Calculated properties

formula, system, method, remark, d_min(N–C) [Å], longest N–C bond [Å], length of the N–Si bond [Å], height relative to the topmost heavy atom of the surface before adsorption [Å]
bare Cu(111) surface, "N atom (in C6H16NSi; bonded to 2 C and Si) of reacted SiH3(NiPr2) (split into C6H16NSi (on Cu) and H (on Cu)), coverage 1.14 per nm²", r²SCAN+rVV10, other products may be lower, 1.46, 1.47, 1.72, 3.3